Q: What does LDA give for Ge4Se3Te (Cmmm)?
A: The enthalpy of formation is -0.18 eV/atom.

Task: estimate the r²SCAN result for Ca2CdNi2 intermetallic (Immm).
Answer: enthalpy of formation -0.16 eV/atom

Task: estimate the r²SCAN result for Zr2TiAu intermetallic (P4/mmm).
Answer: enthalpy of formation -0.31 eV/atom

Q: What does optB88-vdW give for CaRuAl2 intermetallic (P4/mmm)?
A: The enthalpy of formation is -0.48 eV/atom.

Task: estimate the PBEsol result for Mg4Cu3In (P4/mmm).
Answer: enthalpy of formation -0.04 eV/atom

Task: estimate the rVV10 result for LaYAuPd intermetallic (F-43m).
Answer: enthalpy of formation -0.81 eV/atom

Q: What does SCAN give for FeRu3Al4 intermetallic (P4/mmm) (remark: doubtful: it includes the strain energy of another functional's geometry)?
A: The enthalpy of formation is -0.71 eV/atom.

Task: estimate the PBEsol result for AgGaGeO4 (I-4).
Answer: enthalpy of formation -1.39 eV/atom